{"formula": "bond cleavage in WO₂* forming WO* + O* on Si-terminated tetragonal WSi₂(112) after preadsorption of 12.1 O atoms nm⁻²", "case": "1.24 nm² cell", "xc": "harmonic transition-state theory on r2SCAN+rVV10//rev-vdW-DF2", "remark": "the same calculation in rev-vdW-DF2 missed its lab check on clean surfaces' barriers; the surface itself rearranges; the layer rearranges into a higher form than its reference, and a lower one may exist; may include a further rebuilding of the surface; no saddle, and the path may rise further", "base-10 logarithm of the per-site reverse rate constant in s⁻¹ at 300 °C and unit coverages": 7.6}
{"formula": "the reaction Co(iPr-dad)2(g) + SiH4(g) → CoSi(s) + iPr-dad(g) + CH3CH(CH3)NCCHNC(CH3)CH3(g) + 3 H2(g)", "case": "iPr-dad: 1,4-diisopropyl-1,4-diazabutadiene", "xc": "r2SCAN+rVV10//rev-vdW-DF2", "remark": "this method missed its lab check, putting depositions too far uphill", "reaction energy (electronic) [eV]": 1.44, "Gibbs free energy of reaction at 200 °C and 1 bar partial pressure of each gas [eV]": -1.06, "Gibbs free energy of reaction at 300 °C and 1 bar partial pressure of each gas [eV]": -1.51, "Gibbs free energy of reaction at 400 °C and 1 bar partial pressure of each gas [eV]": -1.96}
{"formula": "interfacial Ag at coincident Ru(0001)/3C-SiC(111) (Si-terminated)", "case": "one solute atom per 0.76 nm², matched at 4:3 surface cells, rotated by 30°, SiC strained by 1.4% and 1.4%", "xc": "r²SCAN", "remark": "not checked against measurements; an idealized interface, with no sites tried inside the SiC", "E_seg at the most favorable segregation site, relative to a substitutional site in bulk Ru (negative if bound) [eV]": -1.06}
{"formula": "AlHCl₂* → AlHCl* + Cl* on θ-CuAl₂(101) (Al/Cu-terminated)", "xc": "optB88-vdW//rev-vdW-DF2", "remark": "this method puts whole depositions too far uphill", "reaction energy with each species adsorbed separately [eV]": -0.01}